Simulation summary

1. WTeSe (space group P63mc): r2SCAN+D4 exfoliation energy 21.9 meV/Å²
2. I2La (space group P-3m1): vdW-DF-cx exfoliation energy 16.1 meV/Å²